Calculations on substitutional S on the O site (S_{O}) in cubic In2O3 with r2SCAN yield a shortest S–In bond length, q = 0 of 2.34 Å and a magnitude of the S displacement from its lattice site for defect charge 0 of 0.24 Å.